Computed values

the reaction Cu(hfac)2* → Cu(CF3C(O)CC(CF3)O)(hfac)* + H* on Al-terminated θ-CuAl2(001) precovered with 21.9 Cu per nm², 1.83 nm² cell, hfac: hexafluoroacetylacetonate / rev-vdW-DF2 (remark: this method missed its lab check on clean surfaces' barriers; the surface itself rearranges; counts from the reactant's rearranged layer; the layer is metastable; it binds differently on the clean surface) / transition-state destabilization relative to the clean surface, both energies referenced to the gas (positive = less stable): 2.18 eV
wurtzite GaN alloyed with Ca and Ti at 16.7% and 16.7% of the cation sites, respectively, 0 GPa, one Ga₃₂Ca₈Ti₈N₄₈ quasirandom supercell, lowest of the unconstrained ferroelectric switching paths found, 48 formula units / DFT (LDA) (remark: not checked against measurements) / transition-state energy for polarization switching, relative to the initial polar state: 69.7 meV per formula unit
B at the Σ3 (111)[1-10] symmetric tilt grain boundary of bcc Mo, 0.69 nm² per solute atom / DFT-PBEsol (remark: the same calculation in r2SCAN missed its lab check) / lowest segregation energy, referenced to an interstitial site in bulk Mo (negative values favour segregation): -2.78 eV
ZB GaAs, F on the As site / hybrid DFT (HSE06) (remark: a further charge may be stable) / highest stable defect charge state: 2 e / lower limit of the stable charge states: 0.00 e
a Si dangling bond (backed by two N and one O) near the interface of Si2N2O on Si(001), 3.4 Å into the amorphous Si2N2O from interface 2, total charge 0, reaction: Si-H + HF → Si-F + H2 / r2SCAN + transition-state theory with a kT/h prefactor (remark: one path at one site in one model; not checked against measurements) / zero-point-corrected log10 of the reverse reaction rate in s⁻¹ at 125 °C: -15.8 / zero-point-corrected log10 of the reverse reaction rate in s⁻¹ at 400 °C: -3.8
HfZrO4 (space group Cmmm), N on O's site, on the 4g site with 1 Hf + 2 Zr neighbours at a mean 2.10 Å / hybrid DFT (HSE06) (remark: not checked against measurements) / emission linewidth at 300 K for electron capture by the 0 charge state: 0.71 eV
N vacancy near the interface of Si₃N₄ on the polar faces of Al₀.₂₅Ga₀.₇₅N, 1.2 Å into the amorphous Si3N4 from interface 1, the metal face, (0001), of Al0.25Ga0.75N against Si3N4, at a site bonded to 1 Ga + 2 Si / TASK (remark: one site in one model; the same calculation in HSE06 missed its lab check) / U_eff (q = +2): -0.65 eV / U_eff (q = +1): 2.44 eV / U_eff (q = 0): 0.14 eV
Ge(100)-(2×1):H,OH (one of each per dimer, OH at the same end of every dimer in a row), band of the rock of CH3 bonded to C (mixed with the rock of CH2 bonded to C and N; the 3rd highest in wavenumber of 3 such; one mode per cell) at the reacting site after the step O-H* + Hf(NEtMe)4 → O-Hf(NEtMe)3* + HNEtMe, simulation cell of 1.3 nm² / r2SCAN+rVV10 (remark: the product may have lower forms) / relative weight of the specified vibration in the band: 45 %
atomic Si adsorbed on Si-terminated Mo3Si(110) / RPBE//rev-vdW-DF2 (remark: the same calculation in rev-vdW-DF2 missed its lab check) / reaction energy of formation from gaseous SiH₄ and gaseous H₂: -0.30 eV
clean Si(001)-(2×1) surface with a nearby Sn atom in the nearest equivalent top site without a bond to the reaction site, reaction AsH3(g) → AsH2* + H* (dissociative adsorption) at the two atoms of one dimer (bare Si and bare Si), surface supercell of 2.36 nm² / rev-vdW-DF2//r2SCAN+rVV10 (remark: r2SCAN+rVV10 missed its lab check on barriers; the adsorbed state is at another site) / surface reaction barrier from the adsorbed reactant, E_act: 0.60 eV
monoclinic HfO₂ (space group P2₁/c), Nb on the Hf site, charge -1, spin 1, about C1 symmetry, nucleus: Hf with 7 O at 2.05 to 2.26 Å, 3.39 Å from the atom with the most spin / DD-PBE0 on HSE06 geometries (remark: hardly checked against measurements for such a metal; the isotropic part lacks core polarization) / A_iso(¹⁷⁷Hf): 3.62 MHz / ¹⁷⁷Hf dipolar HFC A_dip (A∥ = A_iso + 2A_dip): -0.09 MHz
interstitial H in amorphous In-Ga-Zn oxide (In:Ga:Zn = 1:2:1), 171-atom sample no. 3, Fermi level at the conduction band minimum, against ½H2 / DD-PBE0 (remark: a learned potential made the glass; not checked against measurements) / formation energy of the most favorable site in the +1 charge state: -0.35 eV / minimum formation energy across sites in the -1 charge state, excluding non-hydride configurations at -1: 0.23 eV
P4mm KNbO₃(001) ferroelectric capacitor with VO₂-terminated SrVO₃(001) top and bottom electrodes in short circuit, 17 cation layers, KO-terminated, cubic perovskite SrVO₃ strained to match the film, abrupt interfaces, single domain / r2SCAN+rVV10 (remark: not checked against measurements; sensitive to the k-mesh; sensitive to spin; carriers spilled into the film in r2SCAN+rVV10, so barriers and fields reflect a pinned band edge, not the interface) / mid-film electric displacement: 35.3 μC cm⁻²
gas-phase dissociative ionization e⁻ + MoCp(CO)2(NO) → Mo(CO)2(NO) + Cp⁺ + 2 e⁻ / ωB97M-V//ωB97X-D3(BJ) (remark: not checked against measurements; the double hybrid and the other functionals disagree) / 0 K thermochemical limit for the reaction: 13.44 eV
alpha-SnO (space group P4/nmm), P on Sn's site / hybrid DFT (HSE06) / shortest P–O bond length, q = +1: 1.63 Å / off-center distance of the P dopant, charge state +1: 0.60 Å
amorphous Al₂O₃ with 7.2 OH per 100 Å² of surface, tetraisopropoxohafnium adsorbed, supercell area of 2.22 nm² / ωB97M-V//r2SCAN+rVV10 (remark: not checked against measurements; includes a surface proton's move; one patch of a glass that a learned potential made; the slab has a lower form) / molecular ΔE_ads (negative for binding): -2.98 eV
a-InGaZnO₄ at a low density of 4.75 g/cm³, In atom (with a share of the trapped electrons; neighbours O at 2.16, 2.19 and 2.30 Å; nearest metal In at 2.90 Å; 3.25 Å from the defect) at an O vacancy holding one H (charge -1; as H on metal; the missing O was bonded to 2 In and 1 Ga; nearest metals Ga at 1.8 Å, In at 2.2 Å, Zn at 2.7 Å, Ga at 3.0 Å and In at 3.2 Å) / DFT (r2SCAN) (remark: such values missed their lab check, which had only other elements; a learned potential made the glass; it may ionize in a larger cell; metals trap two of the electrons, and in HSE06 such forms are almost never as stable as charge +1) / ¹¹⁵In quadrupolar coupling constant C_Q: -324 MHz / quadrupolar asymmetry parameter η_Q: 0.27
a-SiO₂ functionalized with OH at 4.1 groups/nm², O atom (in C4H11OSi; bonded to C and Si; accepting an H bond from O) of the adsorbed product of the step O-H* + SiMe3(OEt) → O-SiMe2(OEt)* + CH4, 0.69 nm⁻² coverage / r2SCAN ΔSCF on r2SCAN+rVV10 geometries (remark: not checked against measurements; one small patch, and a learned potential made the glass; the surface is metastable, as it has a lower form; the product may have lower forms) / core-level O 1s binding-energy shift (relative to O bonded to C and Si in gaseous SiMe3(OEt)): 0.61 eV / initial-state part of the O 1s shift (relative to O bonded to C and Si in gaseous SiMe3(OEt)): 1.37 eV / final-state (screening) part of the O 1s shift (relative to O bonded to C and Si in gaseous SiMe3(OEt)): -0.76 eV
the reaction Co(iPr-amd)* → Co(CH3CH(CH2)NC(CH3)NCH(CH3)CH3)* + H* on Co/Si-terminated CoSi(100), iPr-amd: N,N'-diisopropylacetamidinate / RPBE//rev-vdW-DF2 / activation barrier relative to the adsorbed reactant: 1.15 eV
the reaction Ta(CH3)2(NH2)Cl2* + H* → Ta(CH3)(NH2)Cl2* + CH4* on N-terminated ε-TaN(10-11) / harmonic transition-state theory on optB88-vdW//rev-vdW-DF2 (remark: the same calculation in rev-vdW-DF2 missed its lab check on barriers) / common logarithm of the rate constant of the forward reaction in s⁻¹ per site, at 200 °C and unit coverages: -2.0 / common logarithm of the rate constant of the forward reaction in s⁻¹ per site, at 300 °C and unit coverages: 0.7 / common logarithm of the rate constant of the forward reaction in s⁻¹ per site, at 400 °C and unit coverages: 2.6 / log10(k_rev/s⁻¹) at 300 °C, per site at unit coverages: -1.5
the reaction CO2* → CO* + O* on Rh(111) precovered with 6.0 O per nm², 1.01 nm² cell / RPBE//rev-vdW-DF2 (remark: not checked against measurements) / reaction energy for separately adsorbed reactants and products: 0.36 eV
the gas-phase reaction PbH4 → PbH3 + H / ωB97M-V//PBE0-D3(BJ) / enthalpy of bond dissociation at 298 K: 280.5 kJ mol⁻¹ / Gibbs free energy change of the reaction at 298 K and 1 bar: 243 kJ mol⁻¹ / Gibbs free energy change of the reaction at 500 K and 1 bar: 217 kJ mol⁻¹ / Gibbs free energy change of the reaction at 700 K and 1 bar: 190 kJ mol⁻¹
SiH₃SiH₂SiH₂* dissociation to SiH₂SiH₂* + SiH₃* on TaSi₂(10-12)-Si / rev-vdW-DF2 (remark: this method missed its lab check) / activation barrier relative to the adsorbed reactant: 0.27 eV
the aqueous equilibrium [VF5(OH)]⁻ + HF ⇌ [VF6]⁻ + H2O / LC-ωPBE-D3(BJ)/SMD//B3LYP-D4 with no outer waters (remark: not checked against measurements, and ωB97M-V/SMD's mean absolute error on binding constants is 8.1 log units) / common logarithm of the reaction equilibrium constant at 25 °C: 4.7